r²SCAN gives Li diffusion by exchange with a vacancy in cubic CoSi2 (Fm-3m, no. 225) (occupying the Si lattice site, associated with a missing Si atom) a Bader charge of Li (at the transition state) of 0.83 e, a magnetic moment of Li (at the transition state) of 0.0 μB, a relaxation volume (at the transition state) of -4.3 Å³, a shortest Li-Si distance (at the transition state) of 2.43 Å and a shortest Li-Co distance (at the transition state) of 2.53 Å.